- Ba-doped SrTiO₃ perovskite (4 Ba replacing Sr per 8 f.u.), one quasi-random cell, (110) film clamped to the lattice of SrRuO3, space group Ama2: r²SCAN+rVV10 (remark: not checked against measurements; functionals give different space groups; for one orientation of the dopants) fraction of O character at the top of the valence band 0.99, Ti contribution to the conduction band minimum 0.93
- rock-salt MgO with 1 Zr for Mg and 2 Li for Mg in 16 formula units, lowest arrangement found, stress-free, space group Cm: r²SCAN+rVV10 (remark: not checked against measurements) fraction of O character at the top of the valence band 0.97, Zr contribution to the conduction band minimum 0.77, O contribution to the conduction band minimum 0.22